Simulation summary

[RPBE//rev-vdW-DF2] SiClI2* → SiI2* + Cl* on the Mo/Si-terminated (110) surface of tetragonal MoSi2 (remark: not checked against measurements): reaction energy relative to isolated adsorbed species, without coadsorbate interactions = 0.18 eV
[HSE06 on r2SCAN geometries] amorphous 2:3:1 indium-gallium-zinc oxide, In atom (bonded to 5 O; to 4 O without the defect; 2.80 Å from the defect) at interstitial H (charge -1; as a hydroxyl; nearest metals Ga at 2.3 Å, In at 2.8 Å, In at 2.8 Å, In at 2.9 Å and Ga at 2.9 Å) (remark: such values missed their lab check, which had only other elements; a learned potential made the glass; metals trap two of the electrons, and in HSE06 such forms are almost never as stable as charge +1; includes a lasting rearrangement of the glass): C_Q (e²qQ/h) of ¹¹⁵In = -320 MHz
[ωB97M-V/SMD//B3LYP-D4] aqueous-phase oxidation of In(OH)2(H2O)-PH2 (a model cluster for InP) with Br2 at the In-P bond, 3 further explicit waters, etchant at 1 mol/L, multistep oxidation (remark: this method missed its lab check; includes the metal's uptake of water; the metal may hold too few waters): relative electronic energy of the pre-reactive complex (separated reactants set to zero) = -64.7 kJ mol⁻¹, electronic energy of the first intermediate relative to the separated reactants (with the bond whole and no new group other than water on the metal after the oxidant has split) = -241.1 kJ/mol, electronic energy of the second intermediate relative to the separated reactants (with the bond whole and no new group other than water on the metal after the oxidant has split) = -255.2 kJ/mol, third-step (In–P bond scission) transition-state electronic energy relative to the reactants at infinite separation = -247.7 kJ mol⁻¹, product complex (PC) electronic energy relative to infinitely separated reactants = -377.6 kJ mol⁻¹
[HSE06 ΔSCF on r2SCAN+rVV10 geometries] Cl-capped Si(111) with Cl bonded 1:1 to the top-layer Si atoms, C atom (in C4H10AlO; bonded to 3 H and Al) of reacted AlMe2(OiPr) (split into C4H10AlClO (with Cl from the slab, with no bond to the surface) and CH3 (on Si)), coverage 0.87 per nm² (remark: not checked against measurements; other products may be lower): C 1s BE shift from the gas-phase DMAI value for C with bonds to 3 H and Al = -0.65 eV
[PW6B95-D3(BJ) on a saddle from the learned potential OrbMol-v2] oxidative addition reaction RuH2(PF3)3 + NH3 → RuH3(NH2)(PF3)3 in the gas phase (remark: not checked against measurements; DFT didn't confirm this saddle): triplet-path TS energy relative to the isolated reactants (electronic, no ZPE) = 306.2 kJ mol⁻¹
[HSE06 on r2SCAN geometries] amorphous indium-zinc oxide (1:2 In:Zn), In atom (bonded to 5 O and 1 H; to 6 O without the defect; 2.04 Å from the defect) at an O vacancy holding one H (charge -1; as H on metal; the missing O was bonded to 3 In and 1 Zn; nearest metals In at 2.2 Å, In at 2.2 Å, Zn at 2.3 Å, In at 2.3 Å and In at 3.1 Å) (remark: such values missed their lab check, which had only other elements; a learned potential made the glass; it may ionize in a larger cell; metals trap two of the electrons, and in HSE06 such forms are almost never as stable as charge +1): C_Q (e²qQ/h) of ¹¹⁵In = -298 MHz
[r²SCAN] c-boron nitride, substitutional magnesium on the boron site, net spin 1 μB at charge 0 and 0 μB at charge -1 (remark: depends on the cell's size; such values missed their lab check): Franck–Condon relaxation energy in charge state 0 after a vertical transition from charge state -1 = 0.21 eV, Huang–Rhys factor S for relaxation in charge state 0 from the geometry of charge state -1 = 1.6, effective harmonic phonon energy of the q = 0 potential energy curve in the 0/-1 configuration coordinate diagram = 97 meV, Franck–Condon relaxation energy in charge state -1 after a vertical transition from charge state 0 = 0.25 eV, Huang–Rhys factor S for relaxation in charge state -1 from the geometry of charge state 0 = 1.8, effective harmonic phonon energy of the q = -1 potential energy curve in the 0/-1 configuration coordinate diagram = 120 meV
[RPBE ΔSCF on r2SCAN+rVV10 geometries] bare Pnma-NiSi(010) (shortest cell edge along b), O atom (bonded to C; O-C 1.14 Å) of intact adsorbed Ni(CO)4, coverage 0.89 per nm² (remark: its lab check passed, but had no case like this; the thin slab distorts; the surface is metastable, as it has a lower form; partly dissociated, with a bond stretched by over 18%; at best metastable, as a reacted form is lower; a charge-transfer final state, so the main line may lie higher): O 1s core-level binding energy (CLBE, Fermi-level reference, aligned to one measured peak) = 533.13 eV
[HSE06] 4H-carborundum (No. 186), carbon interstitial neighboring a carbon antisite on the silicon site, in its lowest form at each charge (remark: the spin is unsure; not checked against measurements): ΔE^f (q = 0, hydrostatic, ΔV/V0 = -1.5%) = 24 meV, ΔE^f (q = 0, hydrostatic, ΔV/V0 = +1.5%) = -24 meV, strain-induced shift in formation energy under -2% in-plane biaxial strain on (001), charge state q = 0 = -14 meV, strain-induced shift in formation energy under +2% in-plane biaxial strain on (001), charge state q = 0 = -31 meV, formation energy at -1% strain under [100] uniaxial stress relative to the unstrained crystal, charge state 0, energetically most favourable orientation = -146 meV, formation energy at +1% strain under [100] uniaxial stress relative to the unstrained crystal, charge state 0, energetically most favourable orientation = -79 meV
[HSE06] beta-gallia, substitutional zirconium on the gallium site neighboring substitutional calcium on the gallium site, in its lowest form at each charge (remark: the supercell may bias an open shell's anisotropy; not checked against measurements): formation energy change ΔE_form at the VBM for defect charge +1 and a -1.5% hydrostatic change in cell volume = 355 meV, formation energy change ΔE_form at the VBM for defect charge +1 and a +1.5% hydrostatic change in cell volume = -368 meV, E_form(ε_biax = +2%) − E_form(ε_biax = 0), (001) plane, q = +1, EF = EV = -617 meV, ΔE^f (q = +1, EF = Ev, σ ∥ [100], ε = -1%) = 76 meV, ΔE^f (q = +1, EF = Ev, σ ∥ [100], ε = +1%) = -73 meV
[optB88-vdW//rev-vdW-DF2] Ti(N(CH3)2)4 adsorbed on Si-terminated C54-TiSi2(111) precovered with 5.5 I per nm², 1.82 nm² cell (remark: the same calculation in rev-vdW-DF2 missed its lab check on clean surfaces): adsorption energy (negative values indicate binding) = -0.98 eV
[HISS] O vacancy with added H near the amorphous ZrO2/amorphous SiO2 interface, 0.3 Å into the amorphous ZrO2 from interface 1 (remark: one site in one model; includes a wider rearrangement of the stack; its depth differs with its charge; not checked against measurements): binding energy of H relative to a free H atom (positive if bound), charge state -1 before and after binding = 3.32 eV, hydrogen binding energy (positive when bound, relative to the free atom) for EF at the bottom of the conduction band of amorphous ZrO2 = 2.96 eV